First-principles data

compound & space group & case & functional & remark & result & measured \\
\hline
Bi5AuCa8 & No. 82 & - & PBEsol & - & calculated largest E_g near the Fermi energy 0.477 eV; calculated E_gap (HOMO-LUMO) 0.477 eV & - \\
ZnMgO2 & No. 122 & Mn replacing Zn (MnZn), biaxial ε_∥ = +0.75% on (001), doping level 1/8 & PBEsol+SOC & - & calculated largest E_g near the Fermi energy 0.815 eV; calculated E_gap (HOMO-LUMO) 0.254 eV & Mg0.5Zn0.5O (alloy): band gap 4.5 eV (film, metastable solid solution) \\
NaBS2 & No. 167 & - & HSE06 & - & calculated largest E_g near the Fermi energy 3.521 eV; calculated E_gap (HOMO-LUMO) 3.521 eV & - \\
IrRuSrO6 & No. 149 & neutral Kr interstitial defect (Kr_i), calculated in a cell of 27 atoms & HSE06 & doubtful & calculated largest E_g near the Fermi energy 1.405 eV; calculated E_gap (HOMO-LUMO) 1.405 eV; M_tot per cell 3 μ_B; max. atomic spin moment m_s 1.954 μ_B & - \\
AlGa2As3 & No. 5 & - & HSE06 & - & calculated largest E_g near the Fermi energy 1.787 eV; calculated E_gap (HOMO-LUMO) 1.787 eV & - \\
ZrMo2O8 & C2/m & Sc substituting for Zr, 1 in 4 & r²SCAN & doubtful: the cells may differ in a second way, such as a distortion that only some of them made, so their differences needn't come from the stated change & calculated largest E_g near the Fermi energy 3.576 eV; calculated E_gap (HOMO-LUMO) 0.000 eV & - \\
CdCs3Cl5 & No. 140 & - & HSE06 & - & calculated largest E_g near the Fermi energy 4.941 eV; calculated E_gap (HOMO-LUMO) 4.941 eV & - \\
Sc2Te3 & No. 2 & Sb replacing Te (SbTe) (4-fold site), site fraction 1/18 & HSE06 & - & calculated largest E_g near the Fermi energy 0.663 eV; calculated E_gap (HOMO-LUMO) 0.000 eV & - \\
Pt5S4Se5Te & P3m1 & neutral S-on-Pt antisite (site 4 of 5), 45-atom cell & r2SCAN0 & doubtful & calculated largest E_g near the Fermi energy 1.050 eV; calculated E_gap (HOMO-LUMO) 1.050 eV & - \\
Ge2As2Te5 & No. 164 & Pt replacing Te (PtTe) (next to 3 As), dopant: Pt, 20% & PBEsol0 & doubtful & calculated largest E_g near the Fermi energy 0.733 eV; calculated E_gap (HOMO-LUMO) 0.733 eV & - \\
Al2RuTi & No. 216 & neutral antisite Ru on the Al sublattice (RuAl) (next to 4 Al and 4 Ru), calculated in a cell of 32 atoms & DD-r2SCANH & doubtful: the run may have ended in a false, metastable or unconverged electronic or spin state & calculated largest E_g near the Fermi energy 0.453 eV; calculated E_gap (HOMO-LUMO) 0.000 eV; M_tot per cell 0.245 μ_B; max. atomic spin moment m_s 0.077 μ_B & - \\
two-layer pseudowollastonite (CaSiO3) & C2/c & Au substituting for Si (site 2 of 2), 1 in 6 & r2SCAN+rVV10 & - & calculated largest E_g near the Fermi energy 2.630 eV; calculated E_gap (HOMO-LUMO) 0.639 eV & - \\